BiInPt5 (#123) | r2SCAN+SOC | density of states within about 0.4 eV of the Fermi level: 0.371 states/eV per atom
Al3W (#25) | hybrid DFT (HSE06) | density of states within about 0.4 eV of the Fermi level: 0.251 states/eV per atom
γ-brass In4Ag9, Ag_In^× (9-fold site), supercell of 52 atoms | DFT (PBEsol) | density of states within about 0.4 eV of the Fermi level: 0.206 states/eV per atom
Sc4Sb3Se (Pmm2) | r2SCAN+SOC | density of states within about 0.4 eV of the Fermi level: 0.376 states/eV per atom